Simulation summary

With RPBE//r2SCAN+rVV10, we obtain for the reaction O-H* + W(NtBu)2(NMe2)2 → O-W(NtBu)2(NMe2)* + HNMe2 (first ligand exchange) on hydroxylated monoclinic HfO$_2$($\bar{1}$11) with 2.3×10¹⁴ cm⁻² terminal and 2.3×10¹⁴ cm⁻² bridging OH groups (A = 1.31 nm² per surface cell) (remark: r2SCAN+rVV10 missed its lab check on barriers; a lower path may exist) an activation barrier (from the adsorbed state) of 0.08 eV, a transition-state energy (relative to the separated reactants) of 2.17 eV and a reverse barrier (from the adsorbed products) of 0.05 eV. Calculations on the transition state for diffusion of H into the Al-terminated γ-TiAl(110) surface (indices of the four-atom cell, the most weakly bound atom of an adsorbed layer of 10.2 H atoms/nm² (7 per cell), with the others left on the surface, between its most stable site up to 2.15 Å deep and that 2.15 to 5 Å deep) with rev-vdW-DF2 yield a vibrational frequency of H in the fixed host (lower of two modes across the path) of 1492 cm⁻¹ and a vibrational frequency of H in the fixed host (higher of two modes across the path) of 1812 cm⁻¹. Calculations on γ-InSe (R3m) with Sn on 3.12% of the In sites (5.3×10²⁰ cm⁻³) (bulk layered crystal, periodic array of neutral dopants, site beside 3 Se and 1 In (in its layer's upper half, along z), at the undoped r2SCAN+rVV10 lattice, site symmetry m, no spin-orbit coupling) with r2SCAN on r2SCAN+rVV10 geometries (remark: not checked against measurements; another form is close in energy, and other methods may prefer it; its carriers are neither clearly free nor bound) yield a band velocity relative to the undoped band's (corrected for the array's band folding, conduction band, at the level that one electron per dopant would reach) of 0.97, a spectral weight kept by the unfolded band (conduction band, at the level that one electron per dopant would reach) of 90 %, a share of the band on Sn (conduction band, at the level that one electron per dopant would reach) of 3.7 % and a share of the band on the replaced atom before doping (conduction band, at the level that one electron per dopant would reach) of 1.3 %. With harmonic transition-state theory on optB88-vdW//rev-vdW-DF2, we obtain for the reaction Pt(MeCp)(CH3)3* + O* → Pt(CH3)3* + cyclo[C(CH3)(O)CHCHCHCH]* on Pt(111) (remark: the same calculation in rev-vdW-DF2 missed its lab check on barriers; only an estimate, as no saddle converged) a log10 of the forward rate constant in s⁻¹ (200 °C, per site at unit coverages) of 5.5, a log10 of the forward rate constant in s⁻¹ (300 °C, per site at unit coverages) of 6.7, a log10 of the forward rate constant in s⁻¹ (400 °C, per site at unit coverages) of 7.6 and a log10 of the backward rate constant in s⁻¹ (300 °C, per site at unit coverages) of -10.3. Calculations on an MFM capacitor at 0 V (ferroelectric: tetragonal P4mm BaTiO$_3$ (001), both electrodes: Pt (001)) (25 cation planes, BaO termination, fcc Pt electrodes adopting the film's in-plane lattice, abrupt single-domain model) with LDA on r2SCAN+rVV10 geometries (remark: not checked against measurements) yield an out-of-plane electric field in the film (negative if it opposes the polarization) of 0.8 MV/cm. Calculations on the ligand transfer F* + AlCl(CH3)2 → CH3* + AlFCl(CH3), which hands CH3 to a top Hf atom (originally bonded to 6 F; already with 2 CH3 in place of as many F) on HfF$_4$ surface with (100) orientation (surface area of 1.52 nm² per cell) with transition-state theory on ωB97M-V//r2SCAN+rVV10 (remark: r2SCAN+rVV10 missed its lab check on barriers; a lower path may exist; the barrier may be largely the molecule's release from another site; the products lie above the transition state) yield a log10 of the rate of crossing the barrier in s⁻¹ (from the gas at 1 Torr, per free site, 350 °C) of -6.6, a log10 of the rate constant of crossing the barrier in s⁻¹ (from the adsorbed state, 150 °C) of -13.6, a log10 of the rate constant of crossing the barrier in s⁻¹ (from the adsorbed state, 250 °C) of -8.8 and a log10 of the rate constant of crossing the barrier in s⁻¹ (from the adsorbed state, 350 °C) of -5.5. With DFT (r2SCAN), we obtain for S-doped AlN (P63mc, 2.78% of N sites substituted, 1.3×10²¹ cm⁻³) (dopants neutral and periodically arranged, cell fixed at undoped r2SCAN, Wyckoff site symmetry m, no SOC) (remark: not checked against measurements) a shift of the valence band edge on doping (aligned at the host's cores) of -0.035 eV, a spectral weight kept by the valence band edge of 97 %, a share of the valence band edge on S of 2.9 % and a spin splitting of the valence band edge (minority minus majority) of 0.014 eV. Calculations on Li$_{\mathrm{Ga}}$–Li$_{\mathrm{Ga}}$ in β-gallium oxide (charge -1, spin 1/2, on the Ga site with 4 O at a mean 1.84 Å and the Ga site with 4 O at a mean 1.84 Å, about C2 symmetry, nucleus: Ga with 6 O at 1.92 to 2.11 Å, 4.46 Å from the atom with the most spin, mean of 2 alike) with PBEsol on HSE06 geometries yield a quadrupole coupling eQVzz/h of ⁶⁹Ga of 12.9 MHz and a net spin on the atom (in its Voronoi cell) of 0.000 electrons. Calculations on GeCl$_4$ + (CH$_3$)$_3$CNH$_2$ → GeCl$_3$NHC(CH$_3$)$_3$ + HCl (gas-phase protonolysis) with ωB97M-V//ωB97X-D3(BJ) yield a Eckart tunneling factor at the highest transition state (100 °C) of 1, a Eckart tunneling factor at the highest transition state (200 °C) of 1, a Eckart tunneling factor at the highest transition state (300 °C) of 1 and a Eckart tunneling factor at the highest transition state (400 °C) of 1. With harmonic transition-state theory on rev-vdW-DF2, we obtain for the reaction Ir(MeCp)(cod)* → Ir(cyclo[C(CH2)CHCHCHCH])(cod)* + H* on Ir(211) precovered with 5.5 H per nm² (1.82 nm² cell, cod: 1,5-cyclooctadiene) (remark: this method missed its lab check on clean surfaces' barriers; an adsorbate's ring lies on the surface, and has nearly left its metal; the barrier may be far too high, as the path may not begin at the reactant's lowest pose; may be too fast, as any rise to the separated fragments isn't counted) a log10 of the forward rate constant in s⁻¹ (200 °C) of 5.6, a log10 of the forward rate constant in s⁻¹ (300 °C) of 6.8 and a log10 of the forward rate constant in s⁻¹ (400 °C) of 7.6. With ωB97M-V/SMD//B3LYP-D4, we obtain for the aqueous cleavage of the Si-N bond of SiCl(OH)2-NHSiH3 (a cluster model of nitride with leftover Cl) by H2F3⁻ (3 added explicit waters, c(etchant) = 1 mol/L, along the associative path) (remark: this method missed its lab check) a Gibbs energy of the product complex relative to the separated reactants (25 °C) of -36.4 kJ/mol. With DD-PBE0 on HSE06 geometries, we obtain for C$_{\mathrm{N}}$–C$_{\mathrm{N}}$ in wurtzite aluminum nitride (No. 186) (charge +3, spin 1/2, about Cs symmetry, nucleus: C with 1 C at 1.34 Å and 2 Al at 2.05 to 2.24 Å, part of the defect and with the most spin) an isotropic ¹³C hyperfine coupling a of 23.3 MHz, an axial ¹³C hyperfine coupling b (A∥ = a + 2b) of 30.9 MHz and a net spin on the atom (in its Voronoi cell) of 0.334 electrons. Calculations on a Zn atom (neighbours O at 1.96, 1.99 and 2.36 Å; nearest metal Zn at 2.86 Å; 1.81 Å from the defect) with the most spin in its sphere at an O vacancy (charge +1; the missing O was bonded to 2 Ga and 2 Zn; nearest metals Zn at 1.8 Å, Zn at 1.8 Å, Ga at 2.1 Å, Ga at 2.4 Å and Ga at 3.5 Å) in a-GaZnO (Ga:Zn = 2:1) with LAK on r2SCAN geometries (remark: not checked against measurements; a learned potential made the glass; the isotropic part lacks core polarization; this form is never the stable one in HSE06) yield an isotropic ⁶⁷Zn hyperfine coupling of 467 MHz, a principal ⁶⁷Zn hyperfine value (smallest in size) of 455 MHz, a principal ⁶⁷Zn hyperfine value (middle in size) of 459 MHz and a principal ⁶⁷Zn hyperfine value (largest in size) of 487 MHz. With hybrid DFT (HSE06), we obtain for the point defect Rh$_{\mathrm{i}}$ in wurtzite gallium nitride (charge 0, spin 1/2, about C1 symmetry, nucleus: Ga with 4 N at 1.89 to 2.12 Å and 1 Rh at 2.30 Å, 2.3 Å from the atom with the most spin) a quadrupole coupling eQVzz/h of ⁶⁹Ga of 41.6 MHz, a field-gradient asymmetry η of 0.62, a net spin on the atom (in its Voronoi cell) of -0.001 electrons, a net s spin on the atom (in its PAW sphere) of -0.004 electrons, a net p spin on the atom (in its PAW sphere) of -0.004 electrons and a net d spin on the atom (in its PAW sphere) of 0.005 electrons. With r2SCAN+rVV10, we obtain for the band of the O-H stretch of hydrogen-bonded OH bonded to two Zn (one mode per cell) at the reacting site before the step O-AlCl2* + H2O → O-AlCl(OH)* + HCl (earlier: AlCl3 monomer binds at O-H and loses Cl as HCl) on a-InGaZnO$_4$ (6.9 OH/nm²) (in-plane cell area of 1.2 nm²) (remark: one small patch, and a learned potential made the glass) a mean length of the stretching bonds of 0.971 Å, a Cartesian force constant between the bond's two atoms (along the bond) of 45.7 eV/Å² and a hydrogen-bond length from H to O of 2.17 Å. Calculations on the point defect Cr$_{\mathrm{Zn}}$ in zincite (zinc oxide) (defect conc. 1E20/cm3, q = +2, 2 unpaired e⁻, excl. free-carrier scattering) with r2SCAN + T-matrix and Boltzmann transport (remark: this method missed its lab check on dopants that give free carriers; the defect's scattering is probably a little low; leaves out scattering by the defect's spin or reorientation; the longest shear waves are probably too slow) yield a mean phonon-defect scattering rate from the force-constant change alone (0.5 THz) of 0.024 ns⁻¹ and a mean phonon-defect scattering rate from the force-constant change alone (1 THz) of 0.29 ns⁻¹. Calculations on the reaction Co(CO)$_3$(NO)* → Co(CO)$_3$* + NO* on the Co/Si termination of CoSi(100) precovered by H at 12.8 per nm² (in-plane cell area 1.17 nm²) with harmonic transition-state theory on rev-vdW-DF2 (remark: this method missed its lab check on clean surfaces' barriers; the layer rearranges into a higher form than its reference, and a lower one may exist; an adsorbed state may be short-lived; it may split as it lands; only an estimate, as no saddle converged; may be too fast, as any rise to the separated fragments isn't counted; further bonds break past the saddle) yield a log10 of the forward rate constant in s⁻¹ (200 °C) of 5.0, a log10 of the forward rate constant in s⁻¹ (300 °C) of 6.4 and a log10 of the forward rate constant in s⁻¹ (400 °C) of 7.5. With hybrid DFT (HSE06), we obtain for Te$_{\mathrm{As}}$–Va$_{\mathrm{Ga}}$ in zinc-blende gallium arsenide (No. 216) (charge -1, spin 1/2, about Cs symmetry, nucleus: Ga with 4 As at 2.44 to 2.49 Å, 5.95 Å from the atom with the most spin, mean of 2 alike) (remark: sensitive to the k-mesh; the isotropic part lacks core polarization) an isotropic ⁶⁹Ga hyperfine coupling a of 30.5 MHz and an axial ⁶⁹Ga hyperfine coupling b (A∥ = a + 2b) of 5.90 MHz. Calculations on cleavage of SiH$_3$Cl* into SiH$_3$* + Cl* on a NiSi$_2$(111) slab terminated by Si and pre-covered by 1.7 PF$_3$ per nm² (in-plane cell area 1.15 nm²) with harmonic transition-state theory on optB88-vdW//rev-vdW-DF2 (remark: the same calculation in rev-vdW-DF2 missed its lab check on clean surfaces' barriers; only an estimate, as no saddle converged) yield a log10 of the forward rate constant in s⁻¹ (200 °C) of 6.1, a log10 of the forward rate constant in s⁻¹ (300 °C) of 7.0 and a log10 of the forward rate constant in s⁻¹ (400 °C) of 7.6. With DFT-PBEsol, we obtain for a SrTiO$_3$–SrHfO$_3$ perovskite superlattice with (001) orientation (1/3 SL, zero-stress cell, space group 7 (Pc), pseudocubic frame, a ≤ b, single domain at 0 K, mechanically clamped) (remark: not checked against measurements; the cell is polar, so this may be a frozen ferroelectric's response; omits the quantum motion that keeps real SrTiO3 non-polar) a permittivity between fields of ±1 MV/cm (normal to the layers) of 39.7, a polarization induced by 1 MV/cm (normal to the layers, in the stiffer sense) of 3.42 μC/cm², an energy density stored at 1 MV/cm (normal to the layers, in the stiffer sense) of 1.71 J/cm³, a polarization induced by 1 MV/cm (normal to the layers, in the softer sense) of 3.44 μC/cm² and an energy density stored at 1 MV/cm (normal to the layers, in the softer sense) of 1.71 J/cm³. With TASK, we obtain for an interfacial N dangling bond backed by two Si and one Al, with F added, in Si$_3$N$_4$ on the polar faces of Al$_{0.25}$Ga$_{0.75}$N (a-Si$_3$N$_4$, 1.1 Å from interface 1 on metal-polar Al$_{0.25}$Ga$_{0.75}$N(0001)) (remark: one site in one model; a lower structure may be missing; the passivant doesn't stay bonded at the defect; the defect moves or rebonds away from this site; the same calculation in HSE06 missed its lab check) a transition level above valence band of Al0.25Ga0.75N (-1/-2) of 1.27 eV. With r2SCAN ΔSCF on r2SCAN+rVV10 geometries, we obtain for a C atom (bonded to 3 H and Si, and to Ta of the surface) of intact adsorbed SiMe3(NHSiMe3) on pristine tantalum (110) substrate (0.81 nm⁻² coverage) (remark: its lab check passed, but had no case like this) a core-level C 1s binding energy (from the Fermi level, calibrated to one measured line) of 284.03 eV. Calculations on the product complex of the gas-phase ligand exchange Sb(N(CH3)2)3 + Al(CH3)3 → Sb(N(CH3)2)2(CH3) + Al(N(CH3)2)(CH3)2 (singlet) with PW6B95-D3(BJ)//ωB97X-D3(BJ) (remark: not checked against measurements) yield an enthalpy at 298 K relative to the separated reactants of -198.1 kJ/mol. With binary-encounter-Bethe (BEB) theory on G0W0 levels//ωB97X-D3(BJ), we obtain for gaseous IrO2Br2 (name: dibromodioxoiridium) (remark: not checked against measurements) a total electron-impact ionization cross section at 70 eV of 16.0 Å², a total electron-impact ionization cross section at 100 eV of 15.7 Å², a total electron-impact ionization cross section at 200 eV of 12.6 Å², a total electron-impact ionization cross section at 500 eV of 7.52 Å² and a total electron-impact ionization cross section at 1000 eV of 4.59 Å². Calculations on an O atom (neighbours Ga at 1.82 Å (which has 4 O), Zn at 1.95 Å (4 O), Ga at 2.01 Å (4 O); 2.88 Å from the defect) at an O vacancy (charge 0; the missing O was bonded to 3 Ga; nearest metals Ga at 1.5 Å, Ga at 1.5 Å, Ga at 2.0 Å, Ga at 3.2 Å and Zn at 3.3 Å) in a-GaZnO (Ga:Zn = 5:1) (broadening of 1 eV, energy axis shifted so the ZnO peak matches experiment) with r2SCAN with half a core hole (remark: such values missed their lab check; a learned potential made the glass) yield an onset of the O K-edge absorption (where the cross-section reaches 0.25 Mb) of 531.78 eV, a centroid of the O K-edge absorption (over 528 to 548 eV) of 538.59 eV, a peak energy of the O K-edge absorption (1st of 2 peaks) of 535.7 eV and a peak energy of the O K-edge absorption (2nd of 2 peaks) of 538.9 eV. With r2SCAN+rVV10, we obtain for a shorted capacitor of wurtzite ZnO (0001) between N-ended MoN(0001) electrodes (8 cation planes thick, NiAs-type MoN strained to fit the film, abrupt single-domain model, planes counted from the interface that the polarization points away from) (remark: not checked against measurements; an electrode reconstructed) a density of states at the Fermi level in cation plane 7 of 0.026 per eV per cation and a density of states at the Fermi level in cation plane 8 of 0.046 per eV per cation. With transition-state theory on ωB97M-V//r2SCAN+rVV10, we obtain for the etch step *Al + *OH + HF(g) + H2O(g) → *Al-F + H2O(g) + H2O(g) (HF turning OH into H2O, with H2O as the proton's relay) on hydroxylated α-Al$_2$O$_3$(0001) slab bearing 15.3 bridge-bonded OH per nm² (surface area of 1.37 nm² per cell) (remark: not checked against measurements; a lower path may exist; a surface atom is also pulled from its site; the products lie above the transition state) a log10 of the rate constant of crossing the barrier in s⁻¹ (from the adsorbed state, 25 °C) of -14.3, a log10 of the rate constant of crossing the barrier in s⁻¹ (from the adsorbed state, 250 °C) of -3.0 and a log10 of the rate constant of crossing the barrier in s⁻¹ (from the adsorbed state, 600 °C) of 3.0. Calculations on F migration by the vacancy mechanism in monoclinic ZrO2 (P21/c) (path: the lowest for long-range travel within one plane, on O's site, paired with a vacancy of O, charge +1) with DFT (r2SCAN) (remark: a rival form or path lies close; not checked against measurements) yield a lowest principal value of the saddle's elastic dipole less the ground state's orientation average (positive if it expands the crystal) of -7.1 eV, a middle principal value of the saddle's elastic dipole less the ground state's orientation average (positive if it expands the crystal) of -0.4 eV and a highest principal value of the saddle's elastic dipole less the ground state's orientation average (positive if it expands the crystal) of 5.3 eV. Calculations on the reaction SiH3* + H* → SiH4(g) (recombinative desorption) at an adatom and the nearest rest atom (N-SiH3 and In-H) on otherwise H-covered InN(0001)-(2×2) N-adatom surface (A = 1.30 nm² per surface cell) with r2SCAN+rVV10 (remark: the reference surface relaxed to a lower form) yield a Si-H distance at the transition state (a bond that the reaction forms) of 1.50 Å, a N-Si distance at the transition state (a bond that the reaction breaks) of 2.76 Å, a In-H distance at the transition state (a bond that the reaction breaks) of 2.87 Å and a lower bound on the transition state's imaginary frequency of 44 cm-1. With HSE06 + one-dimensional multiphonon theory, we obtain for Cu on Al's site in rhombohedral LaAlO3 (R-3c) (net spin 0 μB at charge +2 and 1 μB at charge +1) (remark: the spin is unsure; a lower electronic state was found; such values missed their lab check badly, and real capture can be far faster) a direct multiphonon capture cross-section at 300 K (hole capture at charge +1) of 3.1e-19 cm², a direct multiphonon capture cross-section at 150 K (hole capture at charge +1) of 2.3e-20 cm², a direct multiphonon capture cross-section at 450 K (hole capture at charge +1) of 1.2e-18 cm², a direct multiphonon capture coefficient at 300 K (hole capture at charge +1) of 2.2e-12 cm³/s and an activation energy of the capture cross-section near 300 K (hole capture at charge +1) of 0.10 eV. With hybrid DFT (HSE06), we obtain for Mg$_{\mathrm{Hf}}$–Ta$_{\mathrm{Hf}}$ in HZO (HfZrO$_4$) (No. 7) (polar orthorhombic phase, Hf and Zr in alternate (001) planes, charge 0, spin 1/2, about C1 symmetry, nucleus: O with 1 Hf at 2.06 Å and 2 Zr at 2.06 to 2.17 Å, 2.82 Å from the atom with the most spin) a net p spin on the atom (in its PAW sphere) of 0.018 electrons. Calculations on the reaction Si-C + H2S → Si-SH + H-C of one molecule with one Si-C bond in organosilicate glass (SiCOH) with CH2 as a quarter of its bridges (modelled as Si32C16O48H32) (at one 1.84 Å bond picked as typical, with the attacked Si bonded to 3 O and 1 C, and the leaving C to 2 H and 2 Si at angles of 110°, 110° and 110° to the bond, at the transition state) with r2SCAN+rVV10 (remark: the glass is a bond-switching model; other bonds change too) yield an imaginary wavenumber with the rest of the glass held still of 321 cm-1, a distance from the attacked Si to the leaving C of 2.31 Å, a distance from the attacked Si to the molecule's S of 2.83 Å, a distance from the molecule's S to the transferred H of 2.06 Å and a distance from the leaving C to the transferred H of 1.20 Å.